Computed values

At the BLYP+D3 level, potassium barium bismuth oxide (KBa2BiO) (No. 123) shows a CBM effective mass of 0.10 m_0.
At the MN15-L level, MgHgSi2Sb4 (No. 82) (remark: doubtful) shows a CBM effective mass of 0.14 m_0.
According to GGA-PBEsol, barium hafnium titanium oxide (Ba3HfTi2O9) (No. 164) has a CBM effective mass of 0.62 m_0.
At the DFT-LDA level, calcium bismuth oxide (Ca4Bi6O13) (No. 38) shows a CBM effective mass of 0.37 m_0.
According to rVV10, Bi3AsS2Se4 (Cm) (remark: doubtful: the gap is so narrow that the bands may be inverted) has a CBM effective mass of 0.34 m_0.
According to r²SCAN, indium gallium sulfide (In3GaS6) (No. 146) has a CBM effective mass of 0.10 m_0.
At the GGA-PBEsol level, sodium tribromide (No. 2) (remark: doubtful: it relaxed to a cell whose proportions differ from the given one's by over 8%) shows a CBM effective mass of 0.25 m_0.
According to r²SCAN, TiGe3C4 (No. 160) has a CBM effective mass of 0.67 m_0.
At the GGA-PBEsol level, sodium lithium tin fluoride (NaLiSn2F6) (No. 146) shows a CBM effective mass of 0.65 m_0.
At the EV93 level, the Ta-Pt-Al compound TaPtAl (No. 216) shows a CBM effective mass of 0.17 m_0.
At the rSCAN level, Sc2Se2Te (No. 71) shows a CBM effective mass of 0.60 m_0.
At the r²SCAN+rVV10 level, Zn3Sn2SiP6 (No. 5) shows a CBM effective mass of 0.19 m_0.